Computed values

Q: What does PBEsol give for AuCa2In3 (Cm, no. 8) (remark: without LO-TO splitting)?
A: The highest Γ-point phonon frequency is 186 1/cm.

Q: What does r2SCAN give for IrRh (Pmmn)?
A: The cell parameter a is 2.702 angstrom, the unit-cell edge length b is 3.823 angstrom, the c lattice constant is 5.401 angstrom, the D_calc is 17.57 g/cm3 and the mean nearest-neighbor separation is 2.687 angstrom.